Computed values

wurtzite GaN in P63mc, Ga on N's site, charge +3, spin 1/2, about Cs symmetry, nucleus: Ga with 4 N at 1.92 to 1.96 Å, 4.63 Å from the atom with the most spin, mean of 2 alike; DD-PBE0 on HSE06 geometries (remark: this charge is never the stable one; the sign means little, as η is near 1); ⁶⁹Ga quadrupolar coupling constant C_Q: 12.6 MHz